Be9BO9N [Cm] | r²SCAN | V/N 6.8 Å³/atom